Simulation summary

FeAs2 [Pnnm] / hybrid DFT (HSE06) / theoretical E_gap: 1.30 eV; vs experiment: band gap 0.2 eV (marcasite)